With r2SCAN+rVV10, we obtain for an N atom (in CH4Cl2HfN; bonded to H, C and Hf; accepting an H bond from O) of the adsorbed product of the step O-HfCl3* + MeNH2 → O-HfCl2(NHMe)* + HCl (earlier: HfCl4 binds at O-H and loses Cl as HCl) on α-cristobalite SiO2(101) with 4.9 single silanols per nm² (coverage 0.61 per nm²) (remark: the product may have lower forms) a bond distance R(N–H) of 1.02 Å, a bond distance R(N–C) of 1.47 Å, a bond distance R(N–Hf) of 2.05 Å, a length of the hydrogen bond accepted from oxygen, measured between H and the acceptor of 1.83 Å and a vertical distance above the highest heavy atom of the adsorbate-free surface of 1.6 Å.
Calculations on silicon at the zinc position in ZnO (zinc(II) oxide) (C3v-symmetric defect, net charge +2) with RPBE at r2SCAN's lattice yield an average Si–O bond length over 4 bonds to the defect Si of 1.668 Å.
Calculations on neutral Si–Ge bond hydrolysis in SiH2(OH)–Ge(SiH3)3 (SiGe cluster model) in water (associative mechanism, in pure water, 3 extra water molecules treated explicitly) with LC-ωPBE-D3(BJ)/SMD//B3LYP-D4 (remark: this method missed its lab check; the vibrations don't confirm a saddle) yield a G(TS1) − G(separated reactants) for Si–O formation at 25 °C of 52.0 kJ mol⁻¹.
With HSE06 on r2SCAN geometries, we obtain for an O atom (bonded to 1 Ga and 2 Zn; 2.53 Å from the defect) at interstitial H (charge -1; as H on metal; nearest metals Ga at 1.6 Å, Zn at 2.4 Å, Ga at 3.0 Å, Ga at 3.2 Å and Zn at 3.3 Å) in amorphous Ga-Zn oxide (Ga:Zn = 1:1) (remark: such values missed their lab check; a learned potential made the glass; usually not the lowest form at this charge) a ¹⁷O quadrupolar coupling constant C_Q of 5.64 MHz.
Calculations on the W_n cluster (n = 3) on Si(100)-(2×1) precovered with one OH + H pair per dimer, all OH on a single side of the dimer row (lowest-energy structure found, surface reactions included) with PBEsol (remark: the same calculation in r2SCAN+rVV10 missed its lab check; it reacts with the surface, and a lower structure may well be missing) yield a per-atom energy with the bulk metal as zero of 2.67 eV and a cluster binding energy per atom with respect to atoms in vacuum (> 0 if bound) of 6.47 eV.
Calculations on RuCp2 adsorbed on fluorinated α-Al2O3(0001), with 15.3 bridging F per nm² (undissociated, 0.73 molecules/nm²) with r2SCAN+rVV10 yield a deformation energy of the surface of 0.00 eV, an adsorbate preparation energy of 0.00 eV, an interaction energy of the deformed adsorbate and surface of -0.42 eV and a change in nonlocal dispersion energy on adsorption of -0.35 eV.
Calculations on a neutral Be atom interacting with a neutral S atom in vacuum (pair energy minus the sum of the isolated-atom energies, lowest state found) with scalar-relativistic CCSD(T) (remark: not checked against measurements; less sure, as one determinant describes the pair poorly) yield a pair potential V(r) at r = 0.07 Å of 8351.2 eV.
Calculations on nitrogen at the oxygen position in anatase titania (charge 0, spin 1/2, about C2v symmetry, nucleus: O with 3 Ti at 1.92 to 2.00 Å, 4.07 Å from the atom with the most spin) with HSE06 (remark: this charge is never the stable one) yield a ¹⁷O Fermi contact term of 1.53 MHz, an electron–nuclear dipolar coupling constant T for ¹⁷O (A∥ = A_iso + 2T) of -0.09 MHz, a ¹⁷O quadrupolar coupling constant CQ of -1.32 MHz, a η_EFG of 0.61, a Voronoi spin population of the atom of -0.002 electrons and a p-projected spin magnetization within the atom's PAW sphere of -0.001 electrons.